Simulation summary

AlN (space group P63mc), wurtzite structure, in compression along [0001], other stresses relaxed by RPBE -> true compressive stress at 10% compression 17.2 GPa, true compressive stress at 12% compression 13.7 GPa
bare Ir(111), C atom (bonded to O and 2 C, and to Ir of the surface; C-O 1.40 Å, C-C 1.44 to 1.52 Å, C-surface Ir 2.12 Å) of intact adsorbed hexafluoroacetylacetone (enol), coverage 0.98 per nm² by r2SCAN on r2SCAN+rVV10 geometries -> ground-state Bader charge of C 0.46 e, C Bader charge (core-hole state, incl. hole charge) -0.52 e, number of electrons gained by the adsorbate on core-hole formation from Bader analysis, which overestimates the charge transfer 0.85
rhombohedral indium gallium zinc oxide (space group R3m, #160), platinum replacing indium, modeled as ordered, q = +1 defects at 1E20/cm³, no phonon scattering by electrons or holes by PBEsol (partly with r2SCAN force constants) + T-matrix and Boltzmann transport (remark: the same calculation in r2SCAN missed its lab check on dopants that give free carriers; the defect's scattering is probably a little low; the real, disordered material conducts heat much less well) -> phonon thermal conductivity normal to the c-axis at room temperature 23.1 W/m-K, lattice thermal conductivity along the c axis at room temperature 17.4 W/m-K
gaseous Ti(vinyl)(NMe2)3 by PBE0-D3(BJ) -> central-atom-to-ligand Ti-C distance 2.104 Å, central-atom-to-ligand Ti-N distance 1.884 Å, partial charge on the central Ti from IAO population analysis 1.30 e, QTAIM charge on the central Ti 2.07 e
clean (110) facet of Cu, full inhibitor layer of butanethiol (bound by BuSH → C4H9S* + ½ H2), grafting density 5.6 molecules/nm², 1.08 nm² simulation cell by r2SCAN+rVV10 -> work function φ 3.34 eV
amorphous HfO₂ with 6.7×10¹⁴ OH/cm², reaction Hf(NMe2)4 → HfC8H24N4(H)* (in which the surface's O-H bond parts, with what it took from the surface in brackets; Hf(NMe2)4 = tetrakis(dimethylamido)hafnium) at a full inhibitor layer of acetylacetone (enol) (bound by Hacac + OH* → C5H7O2* + H2O; 3.3 per nm²), in-plane cell area 1.19 nm² by HSE06-D3(BJ)//r2SCAN+rVV10 (remark: not checked against measurements; one patch of a glass that a learned potential made) -> transition-state energy referenced to the reactants at infinite separation 0.33 eV, surface reaction barrier starting from the adsorbed state 1.14 eV, inhibitor-induced shift in transition-state energy (inhibited minus uninhibited surface, each at its best site) 2.81 eV, reaction energy from the separated reactants to the adsorbed products -0.44 eV
SiBrI₃_ads → SiBrI₂_ads + I_ads on silicon-terminated NbSi₂(101̄2) by harmonic transition-state theory on r2SCAN+rVV10//rev-vdW-DF2 (remark: the same calculation in rev-vdW-DF2 missed its lab check on barriers; it probably has a faster way to split) -> log₁₀ of the forward rate constant k_f (s⁻¹) at 200 °C 11.9, log₁₀ of the forward rate constant k_f (s⁻¹) at 300 °C 12.0, log₁₀ of the forward rate constant k_f (s⁻¹) at 400 °C 12.0, common logarithm of the rate constant of the back reaction in s⁻¹ per site, at 300 °C and unit coverages -3.0, log₁₀ of the surface reaction probability per collision from the gas phase at 300 °C 0.0
dissociation of adsorbed Al(C₂H₅)₃Cl into adsorbed Al(C₂H₅)₃ and Cl on the Al/Sc-terminated Al₃Sc(111) surface by rev-vdW-DF2 (remark: this method missed its lab check; the barrier may be too low, as DFT didn't follow the whole path) -> transition-state energy relative to the adsorbed reactant 0.15 eV